Na3MnRh3S8 (R-3m); r²SCAN; mean Bader basin volume (Na): 9.3 Å³; mean Bader basin volume (Mn): 9.3 Å³; mean Bader basin volume (Rh): 14.1 Å³; mean Bader basin volume (S): 25.0 Å³
Y3CoZn (P-1); r²SCAN; mean Bader basin volume (Y): 20.1 Å³; mean Bader basin volume (Co): 28.2 Å³; mean Bader basin volume (Zn): 32.2 Å³
V2ThSi2C (P4/mmm); r²SCAN; mean Bader basin volume (Th): 20.6 Å³; mean Bader basin volume (V): 10.0 Å³; mean Bader basin volume (Si): 19.2 Å³; mean Bader basin volume (C): 11.9 Å³
Sr3Ce2ThAs6 (C2/m); r²SCAN+rVV10; mean Bader basin volume (Sr): 19.9 Å³; mean Bader basin volume (Ce): 20.8 Å³; mean Bader basin volume (Th): 23.3 Å³; mean Bader basin volume (As): 36.6 Å³
InBiO3 (R-3); r²SCAN; mean Bader basin volume (Bi): 18.3 Å³; mean Bader basin volume (In): 12.6 Å³; mean Bader basin volume (O): 13.6 Å³
TiBr4 (P21/c); r²SCAN+rVV10; mean Bader basin volume (Ti): 10.4 Å³; mean Bader basin volume (Br): 39.8 Å³
Ga2Zn3Ba3 (Cmcm); r²SCAN; mean Bader basin volume (Ba): 31.5 Å³; mean Bader basin volume (Zn): 28.0 Å³; mean Bader basin volume (Ga): 27.1 Å³
WFe2Ba3O9 (P-3m1); r²SCAN+U; mean Bader basin volume (Ba): 20.8 Å³; mean Bader basin volume (Fe): 7.8 Å³; mean Bader basin volume (W): 8.4 Å³; mean Bader basin volume (O): 12.4 Å³
Ir2LaO6 (P-31m); r²SCAN; mean Bader basin volume (La): 19.4 Å³; mean Bader basin volume (Ir): 12.0 Å³; mean Bader basin volume (O): 13.2 Å³
Nb2FeS4 (P-3m1); r²SCAN+rVV10; mean Bader basin volume (Fe): 10.3 Å³; mean Bader basin volume (Nb): 13.2 Å³; mean Bader basin volume (S): 20.3 Å³
CsYSnBr6 (P312); r²SCAN+rVV10; mean Bader basin volume (Cs): 40.6 Å³; mean Bader basin volume (Y): 14.9 Å³; mean Bader basin volume (Sn): 23.6 Å³; mean Bader basin volume (Br): 43.4 Å³
Al2CoLa3O9 (P-3m1); r²SCAN+U; mean Bader basin volume (La): 16.6 Å³; mean Bader basin volume (Co): 6.8 Å³; mean Bader basin volume (Al): 3.0 Å³; mean Bader basin volume (O): 11.1 Å³